Computed values

We ran r²SCAN+rVV10+SOC on Ag2Cl6GeSn (space group No. 146) and found that its mean electron mass is 1.01 electron masses.

We ran r²SCAN+rVV10 on BeCdO4Zn2 (space group No. 121) and found that its mean electron mass is 0.25 electron masses.